We ran r2SCAN meta-GGA on NaSnAsO7C (P2_1) and found that its electric field gradient (EFG) V_zz at sodium nuclei is -1.31 ×10²¹ V/m², its sodium electric field gradient (EFG) asymmetry parameter is 0.56, its modulus of the sodium nuclear quadrupole coupling e²Qq/h is 3.30 MHz, its Na NQR frequency ν_NQR (highest line) is 1.73 MHz, its electric field gradient (EFG) V_zz at tin nuclei is -4.92 ×10²¹ V/m² and its tin electric field gradient (EFG) asymmetry parameter is 0.74.
We ran r2SCAN meta-GGA on Yb2KF7 (Cmmm) and found that its electric field gradient (EFG) V_zz at potassium nuclei is -1.79 ×10²¹ V/m², its potassium electric field gradient (EFG) asymmetry parameter is 0.50, its modulus of the potassium nuclear quadrupole coupling e²Qq/h is 2.61 MHz and its K NQR frequency ν_NQR (highest line) is 1.36 MHz.
When MoTbB4 (Pbam) is calculated with r2SCAN meta-GGA, the electric field gradient (EFG) V_zz at molybdenum nuclei is -2.82 ×10²¹ V/m², the molybdenum electric field gradient (EFG) asymmetry parameter is 0.38, the modulus of the molybdenum nuclear quadrupole coupling e²Qq/h is 1.50 MHz and the Mo NQR frequency ν_NQR (highest line) is 0.439 MHz.
We ran r2SCAN+rVV10 on Au2K3RbSb2 (Pm) and found that its electric field gradient (EFG) V_zz at rubidium nuclei is -2.31 ×10²¹ V/m², its rubidium electric field gradient (EFG) asymmetry parameter is 0.37, its modulus of the rubidium nuclear quadrupole coupling e²Qq/h is 7.47 MHz and its Rb NQR frequency ν_NQR (highest line) is 3.82 MHz.
When Au3Mn2 (C2/m) is calculated with r2SCAN meta-GGA, the electric field gradient (EFG) V_zz at manganese nuclei is 1.19 ×10²¹ V/m², the manganese electric field gradient (EFG) asymmetry parameter is 0.14, the modulus of the manganese nuclear quadrupole coupling e²Qq/h is 9.52 MHz and the Mn NQR frequency ν_NQR (highest line) is 2.84 MHz.
When AgLaSrTe3 (P2_1/m) is calculated with r2SCAN+rVV10, the electric field gradient (EFG) V_zz at silver nuclei is 2.13 ×10²¹ V/m², the silver electric field gradient (EFG) asymmetry parameter is 0.24, the electric field gradient (EFG) V_zz at strontium nuclei is -2.12 ×10²¹ V/m², the strontium electric field gradient (EFG) asymmetry parameter is 0.42, the modulus of the strontium nuclear quadrupole coupling e²Qq/h is 15.6 MHz and the Sr NQR frequency ν_NQR (highest line) is 2.56 MHz.
When Al2IrSr (R3m) is calculated with r2SCAN meta-GGA, the electric field gradient (EFG) V_zz at strontium nuclei is -10.6 ×10²¹ V/m², the strontium electric field gradient (EFG) asymmetry parameter is 0.00, the modulus of the strontium nuclear quadrupole coupling e²Qq/h is 78.2 MHz and the Sr NQR frequency ν_NQR (highest line) is 13.0 MHz.
We ran r2SCAN+rVV10 on RuLiRbCl6 (P312) and found that its electric field gradient (EFG) V_zz at chlorine nuclei is 17.7 ×10²¹ V/m², its chlorine electric field gradient (EFG) asymmetry parameter is 0.21, its modulus of the chlorine nuclear quadrupole coupling e²Qq/h is 35.0 MHz and its Cl NQR frequency ν_NQR (highest line) is 17.6 MHz.
When PaInRbCl6 (P-31c) is calculated with r2SCAN+rVV10, the electric field gradient (EFG) V_zz at rubidium nuclei is 2.28 ×10²¹ V/m², the rubidium electric field gradient (EFG) asymmetry parameter is 0.00, the modulus of the rubidium nuclear quadrupole coupling e²Qq/h is 7.35 MHz, the Rb NQR frequency ν_NQR (highest line) is 3.68 MHz, the electric field gradient (EFG) V_zz at indium nuclei is 2.87 ×10²¹ V/m² and the indium electric field gradient (EFG) asymmetry parameter is 0.00.
When Ag2Cu9Y (R-3m) is calculated with r2SCAN meta-GGA, the electric field gradient (EFG) V_zz at yttrium nuclei is 5.25 ×10²¹ V/m², the yttrium electric field gradient (EFG) asymmetry parameter is 0.00, the electric field gradient (EFG) V_zz at silver nuclei is 0.75 ×10²¹ V/m² and the silver electric field gradient (EFG) asymmetry parameter is 0.00.
When YbNi4Tl (F-43m) is calculated with r2SCAN meta-GGA, the electric field gradient (EFG) V_zz at ytterbium nuclei is 0.00 ×10²¹ V/m², the electric field gradient (EFG) V_zz at nickel nuclei is -2.37 ×10²¹ V/m², the nickel electric field gradient (EFG) asymmetry parameter is 0.00, the modulus of the nickel nuclear quadrupole coupling e²Qq/h is 9.28 MHz, the Ni NQR frequency ν_NQR (highest line) is 4.64 MHz and the electric field gradient (EFG) V_zz at thallium nuclei is 0.00 ×10²¹ V/m².
We ran r2SCAN meta-GGA on Co2Sc5Ge (I4/mcm) and found that its electric field gradient (EFG) V_zz at cobalt nuclei is 4.27 ×10²¹ V/m², its cobalt electric field gradient (EFG) asymmetry parameter is 0.36, its modulus of the cobalt nuclear quadrupole coupling e²Qq/h is 43.4 MHz, its Co NQR frequency ν_NQR (highest line) is 9.18 MHz, its electric field gradient (EFG) V_zz at germanium nuclei is 4.10 ×10²¹ V/m² and its germanium electric field gradient (EFG) asymmetry parameter is 0.14.